DFT results

Sn3NbS7Se [P3m1, no. 156], As_Se, 1/4 substitution / rVV10 / D(E) averaged from about 0.4 eV below to about 0.4 eV above E_F: 0.225 states/eV per atom